Calculated properties

1T-NbSe2 (-2% biaxial strain in the (0001) plane) was studied in rev-vdW-DF2 (remark: without LO-TO splitting), where its top optical phonon equals 309 cm-1.
Hf2ZrTiS8 [P2/m] (-1% biaxial strain in the (001) plane) was studied in SevenNet-0+D3(BJ) (machine-learned potential), where its energy relative to the unstrained cell equals 2.078 meV/atom and its mean in-plane stress, positive in tension equals -1.591 GPa.